Calculated properties

Crystal	System	Functional	Remark	Result
amorphous SiO2 with 4.1 OH per nm²	reaction O-H* + SiMe3(NMe2) → O-SiMe3* + HNMe2 (SiMe3(NMe2) = (dimethylamino)trimethylsilane), 1.45 nm² cell	r²SCAN+rVV10	one patch of a glass that a learned potential made; the slab has a lower form	length of the new Si-O bond in the product 1.68 angstrom
Si(100)-(2×1), with one OH and one H on each dimer, and every OH on the same side of the row	reaction O-H* + O-SiH2Cl* → (O)2SiH2* + HCl (later ligand exchange; following O-H* + SiH2Cl2 → O-SiH2Cl* + HCl; the grafted Si is bonded to one O of the surface), 1.18 nm² cell	r²SCAN+rVV10	-	Si-O bond length of the newly formed bond in the product 1.64 angstrom